Calculated properties

Ta₄VC₂N₃ (space group P3m1, No. 156) by r²SCAN => e-ph resistivity at 300 K (I ∥ ab) 19.17 μΩ cm, e-ph coupling constant 0.401, electronic MFP λe (T = 300 K) 4.496 nm